{"formula": "Ba2GaSe4", "sg": "P21/c, #14", "xc": "r2SCAN+D4", "mean atomic volume [Å^3/atom]": 31}